DFT results

- Cd5S4Se in No. 82: PBEsol hole eff. mass (directional harmonic avg.) 0.243 m0, Voigt–Reuss–Hill shear modulus 17.16 GPa, Young's modulus (Voigt–Reuss–Hill average) 46.96 GPa, elastic constant C11 77.87 GPa, elastic constant C12 47.33 GPa